CH3C(O)CHCHC(CC)CC(a) → CH2C(O)CHCHC(CC)CC(a) + H(a) on the Ru(10-11) facet by harmonic transition-state theory on r2SCAN+rVV10//rev-vdW-DF2 (remark: the same calculation in rev-vdW-DF2 missed its lab check on barriers; the barrier may be far too high, as the path may not begin at the reactant's lowest pose) → log10 of the forward rate constant in s⁻¹ (200 °C) 8.3, log10 of the forward rate constant in s⁻¹ (300 °C) 9.1, log10 of the forward rate constant in s⁻¹ (400 °C) 9.7, log10 of the backward rate constant in s⁻¹ (300 °C, per site at unit coverages) 3.3
the reaction MoO2Br2* → MoO2Br* + Br* on Mo(110) precovered with 14.3 Zn per nm², 1.12 nm² cell by harmonic transition-state theory on optB88-vdW//rev-vdW-DF2 (remark: the same calculation in rev-vdW-DF2 missed its lab check on clean surfaces' barriers; the barrier may be far too high, as the path may not begin at the reactant's lowest pose; DFT didn't follow the whole path; may be too fast, as any rise to the separated fragments isn't counted) → log10 of the forward rate constant in s⁻¹ (200 °C) 7.7, log10 of the forward rate constant in s⁻¹ (300 °C) 8.6, log10 of the forward rate constant in s⁻¹ (400 °C) 9.2, log10 of the reaction probability per collision from the gas (300 °C) 0.0